DFT results

Within DD-PBE0, low-density a-InGaZnO$_{4}$ (5.53 g/cm³) with interstitial O (at a site where it rests at charge 0 as a peroxide ion, with O bonded to In at 2.29 Å, In at 2.29 Å, and O bonded to In at 2.12 Å, In at 2.22 Å, In at 2.31 Å) (remark: a learned potential made the glass; not checked against measurements, and a related check on crystals missed; a single hole may be bound too weakly; one site in one model) is found to have a transition level below conduction band (0/-1) of 1.51 eV, a transition level below conduction band (-1/-2) of 1.87 eV, a transition level above valence band (0/-1) of 1.98 eV and a transition level above valence band (-1/-2) of 1.61 eV.